First-principles data

rutile-phase TiO2 containing 1 Bi in place of Ti and 1 F in place of O per 16 formula units, lowest-energy arrangement identified, unstressed, P1, a ≤ b in the ideal rutile setting, single-domain constant-strain response at 0 K; PBEsol (remark: the same calculation in r2SCAN+rVV10 missed its lab check; the rutile cell can't hold a distortion that may lower it; functionals disagree on whether it's polar; the cell is polar, so this may be a frozen ferroelectric's response; undoped rutile TiO2 comes out much too soft); permittivity between fields of ±1 MV/cm (along c) 271; polarization induced by 1 MV/cm (along c, in the stiffer sense) 20.37 μC/cm²; energy density stored at 1 MV/cm (along c, in the stiffer sense) 9.54 J/cm³; polarization induced by 1 MV/cm (along c, in the softer sense) 27.48 μC/cm²; energy density stored at 1 MV/cm (along c, in the softer sense) 11.05 J/cm³
rutile TiO2–ZrO2 with (101) superlattice ordering, 2/2 periodicity in cation planes, lattice fixed at its zero-stress parameters, space group P21/c, directions as in ideal rutile, single domain at T = 0 K; LDA (remark: the same calculation in r2SCAN+rVV10 missed its lab check; undoped rutile TiO2 comes out much too soft); permittivity between fields of ±1 MV/cm (normal to the layers) 58.2; polarization induced by 1 MV/cm (normal to the layers) 5.06 μC/cm²; energy density stored at 1 MV/cm (normal to the layers) 2.53 J/cm³